crystal  space group  method  min. optical phonon freq. at Γ (imag. as negative) [cm^-1]
CoMgB  P4/nmm, tetragonal  MACE-MPA-0 (machine-learned potential)  165.8